Within spin-polarised G₀W₀@r2SCAN, Co$_{2}$O$_{3}$ in I$\bar{4}$m2 (start: r²SCAN) is found to have a margin from the conduction edge up to the lowest empty d level by G0W0 from r2SCAN of 0.00 eV. Within r2SCAN, Ni$_{3}$Ga$_{2}$Ge in C2/m is found to have a volume of 13 Å³ per atom. Within r2SCAN, La4Co3Ru in R-3m is found to have a volume of 27 Å³ per atom. ScZr$_{3}$N$_{5}$ in P$\bar{1}$ was studied in r2SCAN, where its density equals 5.45 g/cm³, its energy above competing phases equals 27 meV/atom and its cohesive energy equals 6.87 eV/atom. Within r2SCAN+rVV10, Ag5SbPON in P1 is found to have a density of 7.90 g/cm³ and a states at Fermi level of 0.17 per eV per atom. The (102) surface of HfMnSiH in P4/nmm was studied in r2SCAN, where its work function equals 3.8 eV. Within r2SCAN+rVV10, the (001) surface plane of Mn$_{11}$As$_{4}$Te$_{5}$ in Cmme is found to have an ionization potential of 5.1 eV. FeIn$_{2}$SiSe$_{6}$ in P1 was studied in r2SCAN+rVV10, where its largest atomic moment equals 3.40 μB, its magnetisation equals 0.00 T and its lead of parallel spins over the best other order equals -25 meV per magnetic atom. Within HSE06, Al$_{2}$(N$_{3}$)$_{3}$N in R$\bar{3}$m is found to have a calculated least direct gap of 2.94 eV. Within r2SCAN, Al$_{2}$WO$_{6}$ in P$\bar{3}$1m is found to have a density of 6.62 g/cm³, an energy above competing phases of 35 meV/atom and a cohesive energy of 6.41 eV/atom. Within r2SCAN+rVV10, ordered ReBr$_{0.5}$Cl$_{3.5}$ in P2/c is found to have a formation energy of -0.8 eV per atom. ZnPtO2 in Pmn21 was studied in r2SCAN, where its volume equals 12 Å³ per atom.